DFT results

rock-salt europium monosulfide, valence: 2 | DFT (PBEsol) | Hubbard U of the 4f shell from constrained-occupation DFT: 6.60 eV
perovskite strontium molybdate(IV) (space group Pm-3m) | DFT (r2SCAN) | net spin moment: 0.0 μB per atom